First-principles data

Crystal & Space group & Method & Estimated energy of Eu²⁺'s 5d-4f emission [eV] \\
\hline
BaCaSiSeS3 & Pnma & an estimate of Eu²⁺'s light (r2SCAN+U ΔSCF and a learned potential's force constants, scaled to measurement) & 2.47 \\
Sr2PO3N & C2/m & an estimate of Eu²⁺'s light (r2SCAN+U ΔSCF and a learned potential's force constants, scaled to measurement) & 2.32 \\
hexagonal potassium hexafluorosilicate & - & an estimate of Eu²⁺'s light (r2SCAN+U ΔSCF and a learned potential's force constants, scaled to measurement) & 3.56 \\
K4Ca(CN2)3 & R-3m & an estimate of Eu²⁺'s light (r2SCAN+U ΔSCF and a learned potential's force constants, scaled to measurement) & 2.40 \\